Computed values

At the G0W0@ωB97X-D3(BJ)//ωB97X-D3(BJ) level, gaseous La(allyl)3 (name: tris(allyl)lanthanum) (remark: not checked against measurements) shows a binding energy of occupied level 13 counted down from the HOMO, degenerate levels counted once of 25.0 eV and a binding energy of occupied level 14 counted down from the HOMO, degenerate levels counted once of 25.8 eV.
According to G0W0@ωB97X-D3(BJ)//ωB97X-D3(BJ), gaseous AuCl2 (name: gold dichloride) (remark: not checked against measurements) has a binding energy of occupied level 13 counted down from the HOMO, degenerate levels counted once of 15.0 eV, a binding energy of occupied level 14 counted down from the HOMO, degenerate levels counted once of 16.0 eV, a binding energy of occupied level 15 counted down from the HOMO, degenerate levels counted once of 25.1 eV and a binding energy of occupied level 16 counted down from the HOMO, degenerate levels counted once of 25.7 eV.
At the G0W0@ωB97X-D3(BJ)//ωB97X-D3(BJ) level, gaseous Co(acac)3 (name: tris(acetylacetonato)cobalt) (remark: not checked against measurements) shows a binding energy of occupied level 13 counted down from the HOMO, degenerate levels counted once of 13.4 eV, a binding energy of occupied level 14 counted down from the HOMO, degenerate levels counted once of 13.9 eV, a binding energy of occupied level 15 counted down from the HOMO, degenerate levels counted once of 14.1 eV, a binding energy of occupied level 16 counted down from the HOMO, degenerate levels counted once of 14.2 eV, a binding energy of occupied level 17 counted down from the HOMO, degenerate levels counted once of 14.7 eV and a binding energy of occupied level 18 counted down from the HOMO, degenerate levels counted once of 14.7 eV.
At the G0W0@ωB97X-D3(BJ)//ωB97X-D3(BJ) level, gaseous WCl4(OH) (name: tetrachloro(hydroxo)tungsten) (remark: not checked against measurements) shows a binding energy of occupied level 13 counted down from the HOMO, degenerate levels counted once of 14.7 eV, a binding energy of occupied level 14 counted down from the HOMO, degenerate levels counted once of 15.0 eV, a binding energy of occupied level 15 counted down from the HOMO, degenerate levels counted once of 15.2 eV, a binding energy of occupied level 16 counted down from the HOMO, degenerate levels counted once of 18.9 eV, a binding energy of occupied level 17 counted down from the HOMO, degenerate levels counted once of 24.7 eV and a binding energy of occupied level 18 counted down from the HOMO, degenerate levels counted once of 25.5 eV.
According to G0W0@ωB97X-D3(BJ)//ωB97X-D3(BJ), gaseous Ru(MeCp)H (name: hydrido(methylcyclopentadienyl)ruthenium) (remark: not checked against measurements) has a binding energy of occupied level 13 counted down from the HOMO, degenerate levels counted once of 17.1 eV, a binding energy of occupied level 14 counted down from the HOMO, degenerate levels counted once of 18.0 eV, a binding energy of occupied level 15 counted down from the HOMO, degenerate levels counted once of 18.3 eV, a binding energy of occupied level 16 counted down from the HOMO, degenerate levels counted once of 21.7 eV, a binding energy of occupied level 17 counted down from the HOMO, degenerate levels counted once of 22.8 eV and a binding energy of occupied level 18 counted down from the HOMO, degenerate levels counted once of 24.1 eV.
At the G0W0@ωB97X-D3(BJ)//ωB97X-D3(BJ) level, gaseous Ti(MeCp)F3 (name: trifluoro(methylcyclopentadienyl)titanium) (remark: not checked against measurements) shows a binding energy of occupied level 13 counted down from the HOMO, degenerate levels counted once of 15.2 eV, a binding energy of occupied level 14 counted down from the HOMO, degenerate levels counted once of 15.2 eV, a binding energy of occupied level 15 counted down from the HOMO, degenerate levels counted once of 15.6 eV, a binding energy of occupied level 16 counted down from the HOMO, degenerate levels counted once of 17.6 eV, a binding energy of occupied level 17 counted down from the HOMO, degenerate levels counted once of 18.6 eV and a binding energy of occupied level 18 counted down from the HOMO, degenerate levels counted once of 19.0 eV.
According to G0W0@ωB97X-D3(BJ)//ωB97X-D3(BJ), gaseous Sn(OAc) (name: (acetato)tin) (remark: not checked against measurements) has a binding energy of occupied level 13 counted down from the HOMO, degenerate levels counted once of 30.3 eV and a binding energy of occupied level 14 counted down from the HOMO, degenerate levels counted once of 33.6 eV.
According to G0W0@ωB97X-D3(BJ)//ωB97X-D3(BJ), gaseous ScCp3 (name: tris(cyclopentadienyl)scandium) (remark: not checked against measurements) has a binding energy of occupied level 13 counted down from the HOMO, degenerate levels counted once of 17.9 eV, a binding energy of occupied level 14 counted down from the HOMO, degenerate levels counted once of 22.0 eV, a binding energy of occupied level 15 counted down from the HOMO, degenerate levels counted once of 22.3 eV, a binding energy of occupied level 16 counted down from the HOMO, degenerate levels counted once of 26.5 eV and a binding energy of occupied level 17 counted down from the HOMO, degenerate levels counted once of 38.0 eV.
According to G0W0@ωB97X-D3(BJ)//ωB97X-D3(BJ), gaseous Zr(SiH3)(NMe2)3 (name: tris(dimethylamido)(silyl)zirconium) (remark: not checked against measurements) has a binding energy of occupied level 13 counted down from the HOMO, degenerate levels counted once of 19.9 eV, a binding energy of occupied level 14 counted down from the HOMO, degenerate levels counted once of 23.0 eV, a binding energy of occupied level 15 counted down from the HOMO, degenerate levels counted once of 27.1 eV and a binding energy of occupied level 16 counted down from the HOMO, degenerate levels counted once of 35.8 eV.
At the G0W0@ωB97X-D3(BJ)//ωB97X-D3(BJ) level, gaseous FeO(OH) (name: hydroxooxoiron) (remark: not checked against measurements; a ground state's spin is unsure) shows a binding energy of occupied level 13 counted down from the HOMO, degenerate levels counted once of 17.5 eV, a binding energy of occupied level 14 counted down from the HOMO, degenerate levels counted once of 26.8 eV, a binding energy of occupied level 15 counted down from the HOMO, degenerate levels counted once of 28.6 eV and a binding energy of occupied level 16 counted down from the HOMO, degenerate levels counted once of 30.2 eV.
According to G0W0@ωB97X-D3(BJ)//ωB97X-D3(BJ), gaseous WO2Et2 (name: diethyldioxotungsten) (remark: not checked against measurements) has a binding energy of occupied level 13 counted down from the HOMO, degenerate levels counted once of 16.2 eV, a binding energy of occupied level 14 counted down from the HOMO, degenerate levels counted once of 20.7 eV, a binding energy of occupied level 15 counted down from the HOMO, degenerate levels counted once of 24.5 eV and a binding energy of occupied level 16 counted down from the HOMO, degenerate levels counted once of 27.7 eV.
According to G0W0@ωB97X-D3(BJ)//ωB97X-D3(BJ), gaseous AuMe3 (name: trimethylgold) (remark: not checked against measurements) has a binding energy of occupied level 13 counted down from the HOMO, degenerate levels counted once of 23.1 eV.